PBEsol+D3 predicts that ordered MgS<sub>0.5</sub>Te<sub>0.5</sub> [I-42d, No. 122] has a calculated lowest direct band-gap energy E<sub>dir</sub> of 2.539 eV.
DFT-HSE06 predicts that Hg<sub>2</sub>ZnSe<sub>2</sub>Te [I-4m2, No. 119] has a calculated lowest direct band-gap energy E<sub>dir</sub> of 0.313 eV and a harmonic mean of the directional hole effective masses of 0.078 mₑ.